First-principles data

At the PBE+U level, Ba₃Ti₂SnO₉ (P4/mmm) (biaxially strained by +2.4% in the (100) plane, cell otherwise fixed) shows a calculated band gap of 1.4 eV.
At the HSE03 level, MoCr₂Ge₆ (C222) (at the lattice parameters of MoCr₂Si₆) shows a calculated band gap of 0.9 eV.